DFT results

- amorphous form of InGaZnO4, H atom (neighbours Ga at 1.55 Å (which has 3 O); nearest O at 2.58 and 2.61 Å) at an O vacancy holding one H (charge -1; as H on metal; the missing O was bonded to 1 In, 1 Ga and 2 Zn; nearest metals Ga at 2.0 Å, In at 2.1 Å, Zn at 2.3 Å, Zn at 2.4 Å and In at 3.6 Å): r²SCAN (remark: such values missed their lab check, which had only other elements; a learned potential made the glass; it may ionize in a larger cell; metals trap two of the electrons, and in HSE06 such forms are almost never as stable as charge +1) ²H quadrupole coupling C_Q (eQV_zz/h) 0.075 MHz, asymmetry parameter η of the electric field gradient tensor 0.14